Simulation summary

P substituting for O in cubic ReO3 (space group Pm-3m) (1 in 24) was studied in DFT (PBEsol), where its density of states within about 0.4 eV of the Fermi level equals 0.274 states/eV per atom. Within vdW-DF2, Mo-site Nb (NbMo) (site 1 of 2) in alpha-NiMoO4 (substituted fraction x = 1/4) (remark: doubtful: it includes the strain energy of another functional's geometry) is found to have a substitution energy of -1.08 eV. Within DFT (PBEsol), the tetragonal Tl2SeI4 (101) surface (space group No. 139) (11.7 Å slab) is found to have an electron affinity of 4.04 eV. the hexagonal Sc4GaC2Sb (11-20) surface (space group No. 187) (5.0 Å slab) was studied in DFT (PBEsol), where its surface energy equals 1.63 J/m². Within DFT (r2SCAN), monoclinic HfTiNi2SiGe (space group No. 8) is found to have a hole mass (harmonic mean over directions) of 0.714 m_e and an energy of mixing from HfTiNi2Si2 and HfTiNi2Ge2 in the R3m structure of -0.824 meV/atom. the monoclinic Sc5ZrN6 (010) surface (space group No. 12) (9.5 Å slab) was studied in DFT (PBEsol), where its mean distance to the nearest neighbour equals 2.124 Å, its distance between the film's outermost nuclei equals 7.695 Å and its shortest distance between two atoms equals 2.089 Å. Within DFT (PBEsol), a neutral Sc vacancy in LaSc2O4 (space group Fd-3m) (56-atom cell, from the pure elements) (remark: doubtful) is found to have a formation energy of 1.10 eV. HoFe2B2 (space group I4/mmm) was studied in mBEEF, where its volume equals 12.1 Å³ per atom. Within HSE12s, Mg6PtAg2 (space group P-3m1) is found to have a density of states within about 0.2 eV of the Fermi level of 0.249 states/eV per atom. Within DFT (PBEsol), monoclinic Cd4SeSTe2 (space group No. 6) is found to have a volume of 30.2 Å³ per atom. Within DFT (PBEsol), the tetragonal VMoRu (101) surface (space group No. 129) (11.5 Å slab) is found to have a computed band gap of 0.00 eV. As measured, undoped Mg2SiO4 (forsterite, Pnma) has a band gap of 8.8 eV. Mg-site Bi (BiMg) (site 1 of 3) in wadsleyite (Mg2SiO4) (space group No. 74) (substituted fraction x = 1/8) was studied in hybrid DFT (HSE06), where its computed widest gap near the Fermi level equals 2.090 eV, its computed gap between filled and empty levels equals 1.666 eV, its net spin moment of the cell equals 1 μB and its largest spin moment on one atom equals 0.185 μB. O-site Se (SeO) (site 1 of 2) in rhombohedral MoO2 (space group No. 160) (substituted fraction x = 1/24) was studied in DFT (LDA) (remark: doubtful: it includes the strain energy of another functional's geometry), where its substitution energy equals 3.16 eV. monoclinic K4Si2AsP3 (space group No. 8) was studied in DFT (PBEsol), where its hole mass (harmonic mean over directions) equals 0.864 m_e, its shear modulus (Hill average) equals 12.73 GPa, its Young's modulus (Hill average) equals 32.79 GPa, its highest zone-centre vibration of the computed cell equals 476.9 cm⁻¹, its energy of mixing from K2SiP2 and K2SiAs2 in the Ibam structure equals 1.430 meV/atom and its Poisson's ratio (Hill average) equals 0.288. Within PET-OMAD-S+D3(BJ) (machine-learned potential), orthorhombic In2Ga3As2Sb3 (space group No. 44) is found to have a lowest optical phonon at the zone centre (negative if imaginary) of 33.02 cm⁻¹. V5Ru6Zn (space group Cmmm) was studied in PET-MAD-S 1.6 (machine-learned potential), where its formation energy equals -0.35 eV per atom.